DFT results

r2SCAN+D3(BJ) predicts that tetragonal Ba3TaSn2O9 in P4/mmm has a DOS near E_F (about ±0.4 eV) of 0.115 states/eV per atom.
rMS-RPBEl gives a substitutional Sb impurity at the Sn site in tetragonal Rh3BSn in I4/mcm (sublattice concentration 1/6) a DOS near E_F (about ±0.4 eV) of 0.474 states/eV per atom.
r2SCAN+D3(BJ)-ATM gives Y substituting for Sc in rock-salt ScS in Fm-3m (1 in 27) a DOS near E_F (about ±0.4 eV) of 0.494 states/eV per atom.
AM05 predicts that a substitutional Pt impurity at the Ni site (site 2 of 5) in tetragonal Rh3CoNi12 in P4/mmm (x_Pt = 8.33%) has a DOS near E_F (about ±0.4 eV) of 1.592 states/eV per atom, a DOS spin polarization near E_F of -41.96 %, a net spin magnetisation per cell of 11.27 μB and a max. atomic spin moment m_s of 1.812 μB.
PBEsol predicts that a substitutional Pd impurity at the Ag site in orthorhombic CoNiAgCu in Pmm2 (sublattice concentration 1/8) has a DOS near E_F (about ±0.4 eV) of 1.109 states/eV per atom, a DOS spin polarization near E_F of -64.69 %, a net spin magnetisation per cell of 17.06 μB and a max. atomic spin moment m_s of 1.750 μB.
HSE06 predicts that a substitutional Au impurity at the Pd site in tetragonal CaPdPtGe2 in I-4m2 (sublattice concentration 1/5) has a DOS near E_F (about ±0.4 eV) of 0.329 states/eV per atom.
HSE06 gives a substitutional Cd impurity at the Si site in D88 pentatitanium trisilicide (sublattice concentration 1/12) a DOS near E_F (about ±0.4 eV) of 0.424 states/eV per atom.
HSE06 gives a substitutional P impurity at the Si site (site 4 of 10) in trigonal ordered Sn0.125Ge0.25Si0.625 in P3m1 (sublattice concentration 1/30) a DOS near E_F (about ±0.4 eV) of 0.111 states/eV per atom.